Calculated properties

crystal, symmetry, functional, remark, mixing energy relative to Ba5Au2O8 and Sr5Au2O8 in the I4/mmm structure [meV per atom]
Ba4SrAu2O8, I4/mmm, r2SCAN, doubtful: the cell and its end members may not have kept one structure, 33.84
Ba2Sr3Au2O8, Fmm2, LDA, doubtful: it includes the strain energy of another functional's geometry, -2.594